First-principles data

Task: estimate the MACE-MPA-0 (machine-learned potential) result for Sr2PdNi3As4 (P-4m2).
Answer: energy of formation -0.68 eV/atom